Calculated properties

[rev-vdW-DF2] an adlayer of Cp on Si-terminated hexagonal MoSi2(10-11), 1.78 nm² cell: work function (0.6 per nm²) = 4.52 eV, mean Bader charge per adsorbate (0.6 per nm²) = -0.58 e, work function (1.7 per nm²) = 3.92 eV, mean Bader charge per adsorbate (1.7 per nm²) = -1.26 e
[r2SCAN+rVV10] initially clean Ru(0001) after adsorption of 11.9 H atoms per nm², simulation cell with a 0.76 nm² cross-section parallel to the surface (remark: this method missed its lab check on level shifts): work function = 5.12 eV, change in work function from the unmodified surface = 0.04 eV
[r2SCAN meta-GGA] cubic Mo (No. 229), self-supporting film (orientation (100), thickness 1.1 nm), number of atomic layers N = 7 (remark: this method missed its lab check on elements' work functions; magnetic here, unlike the bulk, perhaps spuriously): work function = 3.78 eV
[rev-vdW-DF2] Rh(211) surface with a layer of adsorbed MeCp ligands, 1.07 nm² of surface per periodic cell (remark: a forced packing, past saturation): work function (3.7 per nm²) = 3.41 eV, mean Bader charge per adsorbate (3.7 per nm²) = -0.31 e, work function (4.7 per nm²) = 3.71 eV, mean Bader charge per adsorbate (4.7 per nm²) = -0.22 e, work function (5.6 per nm²) = 3.70 eV, mean Bader charge per adsorbate (5.6 per nm²) = -0.20 e
[PBEsol on rescaled r2SCAN geometries] cubic Ir (No. 225), self-supporting film (orientation (110), thickness 0.95 nm), number of atomic layers N = 7 (remark: this method missed its lab check on elements' work functions): work function = 5.13 eV
[r2SCAN+rVV10] NiAl(110) surface carrying 26.0 adsorbed fluorine atoms per nm², with no adsorbates beforehand, simulation cell with a 0.92 nm² cross-section parallel to the surface (remark: a rebuilt layer, which a real surface needn't reach; this method missed its lab check on level shifts): work function = 6.03 eV, change in work function from the unmodified surface = 1.16 eV
[r2SCAN+rVV10] Pt lattice-matched in-plane to an W(100) substrate, 3 ML (remark: the slab's magnetism may be an artefact): work function = 5.72 eV, shortest distance from the first layer to substrate W = 2.61 Å, Bader charge per atom of the first layer = -0.64 e, magnitude of the top layer's Hirshfeld spin moment per atom = 0.02 μB, top layer's d-band centre relative to the Fermi level = -1.96 eV
[r2SCAN+rVV10] Nb lattice-matched in-plane to an Ru(0001) substrate, 3 ML: work function = 5.32 eV, shortest distance from the first layer to substrate Ru = 2.83 Å, Bader charge per atom of the first layer = 0.30 e, magnitude of the top layer's Hirshfeld spin moment per atom = 0.00 μB, top layer's d-band centre relative to the Fermi level = 0.84 eV
[RPBE on rescaled r2SCAN geometries] cubic TiN (No. 225), self-supporting film (orientation (111), thickness 0.37 nm), atomic layers: 3, termination: Ti on both faces (remark: this method missed its lab check on elements' work functions): work function = 4.36 eV
[r2SCAN+rVV10] one Rh atom on free-standing pristine graphene, at 4% biaxial tension, where it lands, in a periodic sheet of 72 atoms: work function (on the atom's side) = 4.22 eV
[r2SCAN+rVV10] one K atom on free-standing graphene with a divacancy whose 4 rim atoms are replaced by N and O in turn, where it lands, in a periodic sheet of 70 atoms: work function (on the atom's side) = 2.93 eV
[rev-vdW-DF2] an adlayer of atomic I on Co(0001), 0.85 nm² cell: work function (1.2 per nm²) = 4.91 eV, mean Bader charge per adsorbate (1.2 per nm²) = -0.23 e, work function (2.4 per nm²) = 4.72 eV, mean Bader charge per adsorbate (2.4 per nm²) = -0.24 e, work function (3.5 per nm²) = 4.61 eV, mean Bader charge per adsorbate (3.5 per nm²) = -0.25 e